strontium pyroniobate (Sr$_2$Nb$_2$O$_7$) (Cmc2$_1$, orthorhombic), biaxially strained by -4.5% in the (001) plane by PBEsol → CBM effective mass 1.74 m_0
barium chromate(VI) (BaCrO$_4$) (I4$_1$/a, tetragonal) by PBEsol → CBM effective mass 3.48 m_0
CuV2O6 (P-1), +2% uniaxial strain along [001], other dimensions held by HSE06 (remark: doubtful) → CBM effective mass 2.34 m_0
CuInSeS (P$\bar{4}$, tetragonal) by r2SCAN (remark: doubtful: the gap is so narrow that the bands may be inverted) → CBM effective mass 0.04 m_0